Q: What does DFT (r2SCAN) give for AgVF₆ (R3̄, no. 148)?
A: The atomic volume is 13.7 A^3/atom.

Task: estimate the DFT-PBEsol result for NaVN₂ (Fd3̄m, no. 227).
Answer: electron effective mass 0.25 m_e

Q: What does DFT (r2SCAN) give for AgBC₄N₄ (P4̄3m, no. 215)?
A: The atomic volume is 18.9 A^3/atom.

Task: estimate the SevenNet-0 (machine-learned potential) result for CrMoN₂ (P4/mmm, no. 123) (at 3 GPa).
Answer: atomic volume 9.7 A^3/atom

Q: What does DFT-PBEsol give for BaSrP₂F₁₀ (Imm2, no. 44) (remark: doubtful: it relaxed to a cell whose proportions differ from the given one's by over 8%)?
A: The E_f is -2.91 eV/atom.

Q: What does AM05 give for V₃Se (I4̄2m, no. 121) (+4.5% uniaxial strain along [001])?
A: The average DOS within approximately ±0.4 eV of the Fermi level is 0.960 states/eV per atom.

Task: estimate the PET-OMAD-S (machine-learned potential) result for Zr₄Pt₄SiGe₃ (Pm, no. 6).
Answer: E_f -1.11 eV/atom

Q: What does DFT (LDA) give for CoPd4Zn (P4/mmm)?
A: The magnetic moment per atom is 0.45 Bohr magnetons per atom.

Task: estimate the PET-OMat-S (machine-learned potential) result for Pt3Ni3GeSi5 (P4mm).
Answer: elastic tensor component C44 71.38 GPa and polycrystalline Poisson's ratio ν (Hill average) 0.353

Task: estimate the DFT-PBEsol result for Fe-langasite Sr₃Fe₃Si₂NbO₁₄ (spins parallel).
Answer: magnetic moment per atom 0.65 Bohr magnetons per atom

Q: What does DFT-PBEsol give for Ag₂CdZrSSe₃ (Amm2, no. 38)?
A: The hole eff. mass (directional harmonic avg.) is 0.385 m_e.

Task: estimate the r2SCAN+D3(BJ) result for CaS₂ (Pa3̄, no. 205).
Answer: atomic volume 24.0 A^3/atom